- TiTe3 [P21/m]: r²SCAN+D3(BJ) d_min(Te–first shell) 2.800 Å, longest Te–X distance (X = first-shell neighbor) 3.276 Å
- ordered WSe0.25Te1.75 [Pm]: r²SCAN+rVV10 d_min(Te–first shell) 2.719 Å, longest Te–X distance (X = first-shell neighbor) 2.741 Å
- ordered Sc2Te0.75Se2.25 [C2]: DFT-HSE06 d_min(Te–first shell) 2.856 Å, longest Te–X distance (X = first-shell neighbor) 2.912 Å
- Ge4SeTe3 [Pm]: r²SCAN+rVV10 d_min(Te–first shell) 2.795 Å, longest Te–X distance (X = first-shell neighbor) 3.305 Å
- Cd2MgTe3 [C2]: DFT-PBEsol d_min(Te–first shell) 2.814 Å, longest Te–X distance (X = first-shell neighbor) 2.838 Å
- SbAs3Te6 [P21/m]: DFT-HSE06 d_min(Te–first shell) 2.598 Å, longest Te–X distance (X = first-shell neighbor) 3.423 Å
- Ga2STe2 [C2/m]: r²SCAN+D3(BJ) d_min(Te–first shell) 2.663 Å, longest Te–X distance (X = first-shell neighbor) 2.693 Å